Relaxed structures from a DFT study of the etch step (*N)2(*NH)SiH + H2O(g) → (*N)(*NH)SiH(OH) + *NH (H2O breaking the Si-N back bond (to *N)) on β-Si3N4(0001) with 6.0 Si-H and 6.0 NH per nm²

They can include metastable forms, forms that only their symmetry keeps from distorting, and reference structures, such as a clean host or a free molecule. Many lattices were held, and may come from another functional. Learned potentials proposed many of the starting structures, and made any amorphous part.

A slab (38 H, 60 N, 1 O and 45 Si atoms), relaxed in r2SCAN+rVV10 with the first 60 atoms held:
144
Lattice="13.1581 0 0 -6.5791 11.3953 0 0 0 25" pbc="T T F"
H 10.907 0.976 6
H 6.859 1.361 6
H 1.971 1.461 6
H 4.328 4.775 6
H 0.28 5.159 6
H 8.55 5.26 6
H -2.251 8.573 6
H 6.859 8.958 6
H 1.971 9.058 6
H 4.546 1.866 6.36
H -0.657 2.727 6.36
H 9.269 3.005 6.359
H -2.033 5.664 6.36
H 5.922 6.525 6.36
H 2.689 6.803 6.359
H 4.546 9.463 6.36
H -0.657 10.323 6.36
H -3.89 10.602 6.359
N 8.772 0 7.197
Si 10.487 0.212 7.197
Si 7.731 1.379 7.197
Si 1.52 2.207 7.197
N -0.203 2.392 7.197
N 4.609 2.426 7.197
N 8.752 2.779 7.197
N 2.193 3.798 7.197
Si 3.908 4.011 7.197
Si 1.152 5.177 7.197
Si 8.099 6.006 7.197
N -1.97 6.225 7.197
N 6.376 6.191 7.197
N 2.173 6.577 7.197
N -4.386 7.597 7.197
Si -2.672 7.809 7.197
Si 7.731 8.975 7.197
Si 1.52 9.804 7.197
N -0.203 9.989 7.197
N 4.609 10.023 7.197
N -4.406 10.375 7.197
N 4.386 0 8.649
N 10.985 1.02 8.649
N 1.97 1.372 8.649
N 6.783 1.406 8.649
Si 5.059 1.591 8.649
Si -1.152 2.42 8.649
Si 9.251 3.586 8.649
N -2.193 3.799 8.649
N 4.406 4.818 8.649
N 0.203 5.205 8.649
N 8.549 5.171 8.649
Si -1.52 5.389 8.649
Si 5.427 6.218 8.649
Si 2.672 7.384 8.649
N 4.386 7.597 8.649
N -2.173 8.617 8.649
N 1.97 8.969 8.649
N 6.782 9.003 8.649
Si 5.059 9.188 8.649
Si -1.152 10.017 8.649
Si -3.908 11.183 8.649
N 8.772 0 10.109
Si 10.489 0.201 10.094
Si 7.74 1.385 10.093
Si 1.509 2.211 10.093
N -0.218 2.391 10.103
N 4.617 2.414 10.103
N 8.76 2.79 10.103
N 2.193 3.798 10.116
Si 3.909 3.999 10.092
Si 1.161 5.184 10.093
Si 8.088 6.009 10.094
N -1.964 6.212 10.103
N 6.36 6.189 10.104
N 2.183 6.588 10.103
N -4.386 7.597 10.11
Si -2.67 7.799 10.094
Si 7.74 8.982 10.094
Si 1.51 9.808 10.094
N -0.218 9.989 10.103
N 4.617 10.011 10.103
N -4.399 10.389 10.103
N 10.963 1.021 11.532
N 1.986 1.392 11.532
N 6.793 1.386 11.532
N 4.381 4.821 11.532
N 0.212 5.18 11.528
N 8.561 5.189 11.532
N -2.197 8.62 11.532
N 1.984 8.988 11.532
N 6.792 8.981 11.531
Si 5.079 1.589 11.566
Si -1.162 2.404 11.568
Si 9.242 3.601 11.568
Si -1.504 5.388 11.567
Si 5.419 6.205 11.568
Si 2.665 7.401 11.567
Si 5.077 9.188 11.568
Si -1.16 10.001 11.567
Si -3.914 11.197 11.568
N 4.387 0 11.68
N -2.193 3.797 11.68
N 4.386 7.598 11.68
N 4.605 2.493 12.948
N -1.971 6.291 12.949
N 2.12 6.538 12.948
Si 10.476 0.254 13.007
Si 7.702 1.347 13.006
Si 1.558 2.19 13.005
N -0.144 2.363 12.951
N 8.697 2.743 12.951
Si 3.902 4.054 13.004
Si 1.112 5.154 13.004
Si 8.142 5.994 13.007
N 6.435 6.159 12.95
Si -2.682 7.85 13.006
Si 7.701 8.944 13.005
Si 1.561 9.793 13.006
N -0.144 9.958 12.951
N 4.606 10.09 12.95
N -4.462 10.34 12.951
N 8.772 0 13.154
N 2.191 3.799 13.186
N -4.386 7.597 13.154
H 4.578 1.941 13.797
H -0.595 2.681 13.801
H 9.197 2.984 13.798
H -1.975 5.75 13.806
H 5.978 6.479 13.796
H 2.586 6.797 13.809
H 4.575 9.54 13.8
H -0.604 10.257 13.802
H -3.962 10.579 13.799
H 10.946 1.04 14.168
H 2.011 1.394 14.167
H 6.785 1.361 14.167
H 4.369 4.831 14.172
H 0.194 5.162 14.158
H 8.585 5.193 14.168
H -2.211 8.636 14.167
H 2.006 8.993 14.168
H 6.784 8.96 14.166
H 2.076 3.884 15.266
O 1.838 4.045 16.195
H 2.558 3.661 16.703

A slab (38 H, 60 N, 1 O and 45 Si atoms), relaxed in r2SCAN+rVV10 with the first 60 atoms held:
144
Lattice="13.1581 0 0 -6.5791 11.3953 0 0 0 25" pbc="T T F"
H 10.907 0.976 6
H 6.859 1.361 6
H 1.971 1.461 6
H 4.328 4.775 6
H 0.28 5.159 6
H 8.55 5.26 6
H -2.251 8.573 6
H 6.859 8.958 6
H 1.971 9.058 6
H 4.546 1.866 6.36
H -0.657 2.727 6.36
H 9.269 3.005 6.359
H -2.033 5.664 6.36
H 5.922 6.525 6.36
H 2.689 6.803 6.359
H 4.546 9.463 6.36
H -0.657 10.323 6.36
H -3.89 10.602 6.359
N 8.772 0 7.197
Si 10.487 0.212 7.197
Si 7.731 1.379 7.197
Si 1.52 2.207 7.197
N -0.203 2.392 7.197
N 4.609 2.426 7.197
N 8.752 2.779 7.197
N 2.193 3.798 7.197
Si 3.908 4.011 7.197
Si 1.152 5.177 7.197
Si 8.099 6.006 7.197
N -1.97 6.225 7.197
N 6.376 6.191 7.197
N 2.173 6.577 7.197
N -4.386 7.597 7.197
Si -2.672 7.809 7.197
Si 7.731 8.975 7.197
Si 1.52 9.804 7.197
N -0.203 9.989 7.197
N 4.609 10.023 7.197
N -4.406 10.375 7.197
N 4.386 0 8.649
N 10.985 1.02 8.649
N 1.97 1.372 8.649
N 6.783 1.406 8.649
Si 5.059 1.591 8.649
Si -1.152 2.42 8.649
Si 9.251 3.586 8.649
N -2.193 3.799 8.649
N 4.406 4.818 8.649
N 0.203 5.205 8.649
N 8.549 5.171 8.649
Si -1.52 5.389 8.649
Si 5.427 6.218 8.649
Si 2.672 7.384 8.649
N 4.386 7.597 8.649
N -2.173 8.617 8.649
N 1.97 8.969 8.649
N 6.782 9.003 8.649
Si 5.059 9.188 8.649
Si -1.152 10.017 8.649
Si -3.908 11.183 8.649
N 8.77 -0.001 10.116
Si 10.488 0.2 10.093
Si 7.739 1.385 10.094
Si 1.514 2.211 10.095
N -0.215 2.386 10.103
N 4.613 2.414 10.107
N 8.76 2.789 10.102
N 2.194 3.799 10.105
Si 3.909 4.004 10.091
Si 1.162 5.184 10.091
Si 8.089 6.012 10.093
N -1.962 6.211 10.102
N 6.361 6.192 10.102
N 2.182 6.59 10.103
N -4.384 7.597 10.11
Si -2.667 7.798 10.096
Si 7.741 8.983 10.094
Si 1.507 9.805 10.096
N -0.217 9.988 10.101
N 4.617 10.01 10.104
N -4.403 10.39 10.099
N 10.962 1.019 11.533
N 2.005 1.396 11.538
N 6.795 1.394 11.543
N 4.373 4.833 11.528
N 0.215 5.178 11.529
N 8.558 5.187 11.531
N -2.187 8.612 11.535
N 1.975 8.984 11.539
N 6.798 8.987 11.535
Si 5.076 1.58 11.563
Si -1.163 2.404 11.562
Si 9.246 3.604 11.561
Si -1.5 5.386 11.564
Si 5.417 6.207 11.566
Si 2.665 7.4 11.569
Si 5.085 9.189 11.568
Si -1.159 9.999 11.568
Si -3.912 11.19 11.565
N -2.192 11.391 11.645
N -2.192 3.797 11.671
N 4.388 7.601 11.683
N -0.149 2.363 12.945
N 8.71 2.742 12.947
N -1.972 6.28 12.948
N 2.126 6.528 12.948
Si 10.485 0.247 13.007
Si 7.73 1.339 12.999
Si 1.552 2.181 13.014
N 4.635 2.469 12.996
Si 3.897 4.04 12.994
Si 1.131 5.132 12.996
Si 8.143 5.999 13.004
N 6.434 6.155 12.95
Si -2.673 7.845 13.013
Si 7.718 8.956 13.007
Si 1.542 9.79 13.013
N -0.155 9.987 12.957
N 4.616 10.087 12.954
N -4.437 10.339 12.953
N 2.203 3.779 13.133
N -4.381 7.596 13.155
N 2.203 11.385 13.163
H 5.418 2.462 13.647
H -0.616 2.633 13.802
H 9.226 2.973 13.787
H -2.002 5.729 13.797
H 5.989 6.521 13.783
H 2.6 6.788 13.804
H 4.564 9.528 13.797
H -0.632 10.345 13.783
H -3.848 10.533 13.764
H 10.95 1.038 14.168
H 1.959 1.391 14.189
H 6.823 1.383 14.172
H 4.399 4.793 14.164
H 0.227 5.137 14.166
H 8.586 5.192 14.163
H -2.195 8.615 14.176
H 1.992 8.987 14.172
H 6.794 8.961 14.164
H 4.242 0.845 14.253
O 4.321 0.04 14.801
H 4.136 0.333 15.699

A slab (38 H, 60 N, 1 O and 45 Si atoms), relaxed in r2SCAN+rVV10 with the first 60 atoms held:
144
Lattice="13.1581 0 0 -6.5791 11.3953 0 0 0 25" pbc="T T F"
H 10.907 0.976 6
H 6.859 1.361 6
H 1.971 1.461 6
H 4.328 4.775 6
H 0.28 5.159 6
H 8.55 5.26 6
H -2.251 8.573 6
H 6.859 8.958 6
H 1.971 9.058 6
H 4.546 1.866 6.36
H -0.657 2.727 6.36
H 9.269 3.005 6.359
H -2.033 5.664 6.36
H 5.922 6.525 6.36
H 2.689 6.803 6.359
H 4.546 9.463 6.36
H -0.657 10.323 6.36
H -3.89 10.602 6.359
N 8.772 0 7.197
Si 10.487 0.212 7.197
Si 7.731 1.379 7.197
Si 1.52 2.207 7.197
N -0.203 2.392 7.197
N 4.609 2.426 7.197
N 8.752 2.779 7.197
N 2.193 3.798 7.197
Si 3.908 4.011 7.197
Si 1.152 5.177 7.197
Si 8.099 6.006 7.197
N -1.97 6.225 7.197
N 6.376 6.191 7.197
N 2.173 6.577 7.197
N -4.386 7.597 7.197
Si -2.672 7.809 7.197
Si 7.731 8.975 7.197
Si 1.52 9.804 7.197
N -0.203 9.989 7.197
N 4.609 10.023 7.197
N -4.406 10.375 7.197
N 4.386 0 8.649
N 10.985 1.02 8.649
N 1.97 1.372 8.649
N 6.783 1.406 8.649
Si 5.059 1.591 8.649
Si -1.152 2.42 8.649
Si 9.251 3.586 8.649
N -2.193 3.799 8.649
N 4.406 4.818 8.649
N 0.203 5.205 8.649
N 8.549 5.171 8.649
Si -1.52 5.389 8.649
Si 5.427 6.218 8.649
Si 2.672 7.384 8.649
N 4.386 7.597 8.649
N -2.173 8.617 8.649
N 1.97 8.969 8.649
N 6.782 9.003 8.649
Si 5.059 9.188 8.649
Si -1.152 10.017 8.649
Si -3.908 11.183 8.649
N 8.773 0.018 10.119
Si 10.493 0.215 10.102
Si 7.729 1.399 10.101
Si 1.505 2.206 10.094
N -0.221 2.417 10.118
N 4.603 2.408 10.098
N 8.761 2.796 10.106
N 2.188 3.794 10.13
Si 3.902 3.996 10.101
Si 1.16 5.183 10.1
Si 8.08 5.995 10.098
N -1.965 6.215 10.099
N 6.35 6.174 10.113
N 2.181 6.592 10.102
N 8.764 7.577 10.115
Si -2.68 7.798 10.088
Si 7.745 8.966 10.085
Si 1.515 9.823 10.086
N -0.212 9.988 10.098
N 4.617 10.019 10.102
N -4.343 10.317 10.07
N 1.928 1.26 11.442
N 6.772 1.42 11.541
N 0.211 5.21 11.543
N 8.561 5.187 11.539
Si 2.674 7.428 11.546
N -2.199 8.615 11.53
N 1.988 9.008 11.521
N 6.8 9.018 11.532
Si -3.884 11.143 11.527
N 10.98 1.031 11.553
Si 5.047 1.597 11.577
Si -1.142 2.427 11.595
Si 9.249 3.603 11.57
N 4.344 4.811 11.559
Si -1.508 5.395 11.562
Si 5.4 6.187 11.578
Si 5.081 9.193 11.562
Si -1.15 9.991 11.559
N -2.188 3.807 11.669
N 4.395 7.603 11.664
N -2.181 11.379 11.667
H 1.168 1.296 12.119
N 4.484 2.452 12.948
N -1.989 6.283 12.95
N 2.131 6.62 12.946
N 4.592 10.086 12.949
Si 10.441 0.24 12.997
Si 7.683 1.369 13.015
N 8.711 2.741 12.954
Si 3.819 4.025 13.029
Si 1.094 5.278 13.029
Si 8.134 6 13.008
N 6.43 6.167 12.95
Si -2.682 7.839 13
Si 7.699 8.949 13.007
Si 1.553 9.793 13.002
N -0.151 9.942 12.951
N -4.431 10.351 12.977
N 8.746 0.006 13.146
N -0.207 2.293 13.064
N -4.388 7.606 13.153
N 2.103 3.904 13.323
H 4.065 1.825 13.633
H -0.871 1.866 13.718
H -3.67 10.29 13.651
H 9.202 2.989 13.805
H -2.027 5.723 13.793
H 5.957 6.381 13.82
H 2.693 6.796 13.769
H 4.514 9.518 13.784
H -0.599 10.303 13.785
H 1.873 0.535 14.005
Si 1.159 2.683 14.072
H 10.896 0.998 14.192
H 6.771 1.39 14.175
H 4.371 4.817 14.155
H 8.575 5.207 14.175
H 0.142 5.343 14.155
H -2.22 8.642 14.156
H 2.014 9.009 14.166
H 6.776 8.978 14.16
O 2.031 1.366 14.497
H 0.593 3.181 15.346

A slab (38 H, 60 N, 1 O and 45 Si atoms), relaxed in r2SCAN+rVV10 with the first 60 atoms held:
144
Lattice="13.1581 0 0 -6.5791 11.3953 0 0 0 25" pbc="T T F"
H 10.907 0.976 6
H 6.859 1.361 6
H 1.971 1.461 6
H 4.328 4.775 6
H 0.28 5.159 6
H 8.55 5.26 6
H -2.251 8.573 6
H 6.859 8.958 6
H 1.971 9.058 6
H 4.546 1.866 6.36
H -0.657 2.727 6.36
H 9.269 3.005 6.359
H -2.033 5.664 6.36
H 5.922 6.525 6.36
H 2.689 6.803 6.359
H 4.546 9.463 6.36
H -0.657 10.323 6.36
H -3.89 10.602 6.359
N 8.772 0 7.197
Si 10.487 0.212 7.197
Si 7.731 1.379 7.197
Si 1.52 2.207 7.197
N -0.203 2.392 7.197
N 4.609 2.426 7.197
N 8.752 2.779 7.197
N 2.193 3.798 7.197
Si 3.908 4.011 7.197
Si 1.152 5.177 7.197
Si 8.099 6.006 7.197
N -1.97 6.225 7.197
N 6.376 6.191 7.197
N 2.173 6.577 7.197
N -4.386 7.597 7.197
Si -2.672 7.809 7.197
Si 7.731 8.975 7.197
Si 1.52 9.804 7.197
N -0.203 9.989 7.197
N 4.609 10.023 7.197
N -4.406 10.375 7.197
N 4.386 0 8.649
N 10.985 1.02 8.649
N 1.97 1.372 8.649
N 6.783 1.406 8.649
Si 5.059 1.591 8.649
Si -1.152 2.42 8.649
Si 9.251 3.586 8.649
N -2.193 3.799 8.649
N 4.406 4.818 8.649
N 0.203 5.205 8.649
N 8.549 5.171 8.649
Si -1.52 5.389 8.649
Si 5.427 6.218 8.649
Si 2.672 7.384 8.649
N 4.386 7.597 8.649
N -2.173 8.617 8.649
N 1.97 8.969 8.649
N 6.782 9.003 8.649
Si 5.059 9.188 8.649
Si -1.152 10.017 8.649
Si -3.908 11.183 8.649
N 8.776 0.019 10.122
Si 10.497 0.215 10.104
Si 7.733 1.398 10.1
Si 1.515 2.209 10.094
N -0.214 2.409 10.118
N 4.598 2.413 10.108
N 8.765 2.793 10.107
N 2.186 3.8 10.121
Si 3.897 4.006 10.096
Si 1.158 5.188 10.098
Si 8.082 5.994 10.097
N -1.966 6.213 10.099
N 6.35 6.167 10.11
N 2.176 6.597 10.103
N 8.767 7.573 10.107
Si -2.679 7.797 10.09
Si 7.743 8.958 10.084
Si 1.516 9.824 10.086
N -0.209 9.988 10.097
N 4.618 10.019 10.102
N -4.355 10.32 10.073
N 1.976 1.293 11.452
N 6.779 1.415 11.547
N 4.323 4.836 11.549
N 0.209 5.214 11.54
N 8.561 5.178 11.536
Si 2.671 7.432 11.547
N -2.204 8.618 11.53
N 1.995 9.015 11.522
N 6.791 8.96 11.519
Si -3.885 11.138 11.533
N 10.988 1.031 11.555
Si 5.052 1.584 11.569
Si -1.126 2.423 11.599
Si 9.258 3.602 11.569
Si -1.512 5.401 11.567
Si 5.402 6.195 11.573
Si 5.087 9.186 11.558
Si -1.154 9.99 11.557
N -2.176 11.381 11.635
N -2.178 3.803 11.679
N 4.389 7.602 11.669
H 1.191 1.264 12.103
N 6.426 6.142 12.949
N -1.995 6.295 12.946
N -0.149 9.951 12.947
N 4.608 10.083 12.947
N -4.462 10.34 12.933
Si 10.462 0.235 13.001
Si 7.712 1.356 13.002
N 4.532 2.461 12.977
N 8.719 2.74 12.955
Si 3.833 4.05 13.021
Si 1.09 5.285 13.021
Si 8.136 5.996 13.003
N 2.112 6.638 12.95
Si -2.696 7.861 13.011
Si 7.702 8.956 12.998
Si 1.552 9.791 13.003
N -0.17 2.294 13.063
N 8.759 7.599 13.142
N 8.763 0 13.153
N 2.123 3.927 13.293
H -0.848 1.942 13.744
H 5.155 2.295 13.764
H 9.228 2.974 13.799
H -2.023 5.742 13.794
H 5.971 6.438 13.805
H 2.649 6.84 13.784
H 4.564 9.524 13.79
H -0.627 10.214 13.8
H -4.377 10.917 13.768
H 3.099 1.557 13.859
Si 1.234 2.661 14.034
H 10.914 0.997 14.194
H 6.797 1.387 14.172
H 4.423 4.776 14.167
H 8.579 5.202 14.169
H 0.151 5.316 14.16
H -2.217 8.63 14.176
H 2.005 9.011 14.173
H 6.788 8.995 14.161
O 2.271 1.436 14.379
H 0.643 3.022 15.342

A slab (38 H, 60 N, 1 O and 45 Si atoms), relaxed in r2SCAN+rVV10 with the first 60 atoms held:
144
Lattice="13.1581 0 0 -6.5791 11.3953 0 0 0 25" pbc="T T F"
H 10.907 0.976 6
H 6.859 1.361 6
H 1.971 1.461 6
H 4.328 4.775 6
H 0.28 5.159 6
H 8.55 5.26 6
H -2.251 8.573 6
H 6.859 8.958 6
H 1.971 9.058 6
H 4.546 1.866 6.36
H -0.657 2.727 6.36
H 9.269 3.005 6.359
H -2.033 5.664 6.36
H 5.922 6.525 6.36
H 2.689 6.803 6.359
H 4.546 9.463 6.36
H -0.657 10.323 6.36
H -3.89 10.602 6.359
N 8.772 0 7.197
Si 10.487 0.212 7.197
Si 7.731 1.379 7.197
Si 1.52 2.207 7.197
N -0.203 2.392 7.197
N 4.609 2.426 7.197
N 8.752 2.779 7.197
N 2.193 3.798 7.197
Si 3.908 4.011 7.197
Si 1.152 5.177 7.197
Si 8.099 6.006 7.197
N -1.97 6.225 7.197
N 6.376 6.191 7.197
N 2.173 6.577 7.197
N -4.386 7.597 7.197
Si -2.672 7.809 7.197
Si 7.731 8.975 7.197
Si 1.52 9.804 7.197
N -0.203 9.989 7.197
N 4.609 10.023 7.197
N -4.406 10.375 7.197
N 4.386 0 8.649
N 10.985 1.02 8.649
N 1.97 1.372 8.649
N 6.783 1.406 8.649
Si 5.059 1.591 8.649
Si -1.152 2.42 8.649
Si 9.251 3.586 8.649
N -2.193 3.799 8.649
N 4.406 4.818 8.649
N 0.203 5.205 8.649
N 8.549 5.171 8.649
Si -1.52 5.389 8.649
Si 5.427 6.218 8.649
Si 2.672 7.384 8.649
N 4.386 7.597 8.649
N -2.173 8.617 8.649
N 1.97 8.969 8.649
N 6.782 9.003 8.649
Si 5.059 9.188 8.649
Si -1.152 10.017 8.649
Si -3.908 11.183 8.649
N 8.774 0.017 10.12
Si 10.494 0.213 10.101
Si 7.731 1.399 10.1
Si 1.512 2.206 10.1
N -0.217 2.413 10.12
N 4.604 2.413 10.095
N 8.766 2.794 10.106
N 2.187 3.797 10.129
Si 3.901 3.999 10.098
Si 1.159 5.185 10.098
Si 8.08 5.995 10.097
N -1.966 6.216 10.097
N 6.349 6.169 10.112
N 2.178 6.594 10.102
N 8.766 7.575 10.109
Si -2.68 7.8 10.089
Si 7.743 8.962 10.085
Si 1.512 9.824 10.086
N -0.213 9.99 10.098
N 4.617 10.018 10.102
N -4.352 10.321 10.075
N 1.945 1.283 11.465
N 6.777 1.424 11.54
N 0.206 5.214 11.54
N 8.56 5.182 11.536
Si 2.671 7.432 11.545
N -2.206 8.623 11.529
N 1.987 9.01 11.523
N 6.79 8.967 11.522
Si -3.885 11.145 11.536
N 10.983 1.03 11.553
Si 5.051 1.599 11.57
Si -1.142 2.427 11.591
Si 9.25 3.602 11.57
N 4.34 4.815 11.557
Si -1.516 5.404 11.564
Si 5.401 6.188 11.577
Si 5.084 9.185 11.558
Si -1.159 9.998 11.558
N -2.179 11.391 11.648
N -2.185 3.808 11.676
N 4.388 7.599 11.668
H 1.146 1.237 12.097
N 4.492 2.459 12.945
N -1.998 6.298 12.944
N 2.123 6.628 12.949
N -0.156 9.949 12.948
N 4.597 10.083 12.944
N -4.457 10.336 12.934
Si 10.443 0.234 12.994
Si 7.686 1.368 13.013
N 8.716 2.739 12.955
Si 3.825 4.029 13.023
Si 1.086 5.291 13.021
Si 8.133 5.997 13.004
N 6.426 6.147 12.952
Si -2.698 7.864 13.008
Si 7.7 8.955 13
Si 1.545 9.795 13.002
N 8.748 0.005 13.149
N -0.202 2.287 13.068
N 8.758 7.6 13.145
N 2.1 3.916 13.314
H 4.087 1.821 13.625
H -0.871 1.871 13.723
H 9.205 2.991 13.805
H -2.044 5.739 13.787
H 5.958 6.389 13.817
H 2.691 6.8 13.769
H 4.522 9.514 13.779
H -0.622 10.268 13.79
H -4.332 10.901 13.767
Si 1.156 2.71 14.049
H 10.903 0.991 14.191
H 6.776 1.392 14.177
H 4.361 4.817 14.16
H 8.577 5.204 14.172
H 0.138 5.337 14.153
H -2.218 8.63 14.175
H 2.003 9.012 14.169
H 6.79 9.003 14.165
O 2.104 1.419 14.521
H 0.572 3.146 15.346
H 2.051 1.285 15.472

A slab (38 H, 60 N, 1 O and 45 Si atoms), relaxed in r2SCAN+rVV10 with the first 60 atoms held:
144
Lattice="13.1581 0 0 -6.5791 11.3953 0 0 0 25" pbc="T T F"
H 10.907 0.976 6
H 6.859 1.361 6
H 1.971 1.461 6
H 4.328 4.775 6
H 0.28 5.159 6
H 8.55 5.26 6
H -2.251 8.573 6
H 6.859 8.958 6
H 1.971 9.058 6
H 4.546 1.866 6.36
H -0.657 2.727 6.36
H 9.268 3.005 6.359
H -2.033 5.664 6.36
H 5.922 6.525 6.36
H 2.69 6.803 6.359
H 4.546 9.463 6.36
H -0.657 10.323 6.36
H -3.89 10.602 6.359
N 8.772 0 7.197
Si 10.487 0.212 7.197
Si 7.731 1.378 7.197
Si 1.52 2.207 7.197
N -0.203 2.392 7.197
N 4.609 2.426 7.197
N 8.752 2.779 7.197
N 2.193 3.798 7.197
Si 3.908 4.011 7.197
Si 1.152 5.177 7.197
Si 8.099 6.006 7.197
N -1.97 6.225 7.197
N 6.376 6.19 7.197
N 2.173 6.577 7.197
N -4.386 7.597 7.197
Si -2.672 7.809 7.197
Si 7.731 8.975 7.197
Si 1.52 9.804 7.197
N -0.203 9.989 7.197
N 4.609 10.023 7.197
N -4.406 10.375 7.197
N 4.386 0 8.649
N 10.985 1.02 8.649
N 1.97 1.372 8.649
N 6.782 1.406 8.649
Si 5.059 1.591 8.649
Si -1.152 2.42 8.649
Si 9.251 3.586 8.649
N -2.193 3.798 8.649
N 4.406 4.818 8.649
N 0.203 5.205 8.649
N 8.549 5.171 8.649
Si -1.52 5.39 8.649
Si 5.427 6.218 8.649
Si 2.672 7.384 8.649
N 4.386 7.597 8.649
N -2.173 8.617 8.649
N 1.97 8.969 8.649
N 6.782 9.003 8.649
Si 5.059 9.188 8.649
Si -1.152 10.017 8.649
Si -3.908 11.183 8.649
N 8.778 0.012 10.117
Si 10.498 0.212 10.105
Si 7.735 1.393 10.097
Si 1.506 2.206 10.089
N -0.216 2.398 10.115
N 4.629 2.416 10.1
N 8.759 2.793 10.103
N 2.193 3.792 10.14
Si 3.91 3.995 10.102
Si 1.162 5.183 10.099
Si 8.082 6 10.097
N -1.965 6.214 10.099
N 6.352 6.174 10.113
N 2.185 6.589 10.1
N 8.767 7.586 10.113
Si -2.675 7.796 10.09
Si 7.739 8.972 10.09
Si 1.517 9.82 10.089
N -0.211 9.986 10.1
N 4.62 10.015 10.104
N -4.386 10.359 10.087
N 2.023 1.32 11.442
N 6.787 1.405 11.541
N 0.213 5.208 11.536
N 8.562 5.186 11.536
Si 2.677 7.419 11.548
N -2.195 8.611 11.532
N 1.995 9 11.521
N 6.799 9.004 11.537
Si -3.883 11.154 11.539
N 10.989 1.023 11.554
Si 5.071 1.586 11.569
Si -1.131 2.416 11.597
Si 9.251 3.601 11.563
N -2.19 3.8 11.648
N 4.349 4.81 11.563
Si -1.507 5.385 11.558
Si 5.405 6.187 11.579
Si 5.081 9.19 11.566
Si -1.142 9.984 11.568
N 4.396 7.598 11.669
N -2.17 11.373 11.689
H 2.434 1.948 12.125
N 4.487 2.451 12.933
N 8.713 2.742 12.95
N -1.984 6.273 12.947
N 2.136 6.592 12.94
Si 10.467 0.243 13.012
Si 7.7 1.358 13.013
Si 3.832 4.033 13.038
Si 1.097 5.246 13.022
Si 8.138 5.992 13.008
N 6.433 6.161 12.953
Si -2.678 7.831 13.001
Si 7.704 8.939 13.008
Si 1.571 9.79 13.003
N -0.135 9.932 12.955
N 4.6 10.08 12.954
N -4.42 10.33 12.973
N 8.764 0.002 13.148
N -0.284 2.432 13.112
N -4.383 7.595 13.157
N 2.114 3.867 13.311
H 4.176 1.832 13.678
H -3.669 10.284 13.659
H -1.045 2.44 13.792
H 9.179 3.012 13.807
H -2.01 5.719 13.794
H 5.967 6.411 13.816
H 2.67 6.797 13.776
H 4.542 9.518 13.794
H -0.584 10.287 13.791
H 1.791 0.495 13.927
Si 1.138 2.648 14.062
H 10.913 0.995 14.206
H 6.781 1.385 14.17
H 4.384 4.807 14.174
H 8.579 5.195 14.173
H 0.161 5.324 14.16
H -2.212 8.629 14.159
H 2.034 9 14.163
H 6.784 8.967 14.163
O 2.023 1.32 14.403
H 0.635 3.135 15.367
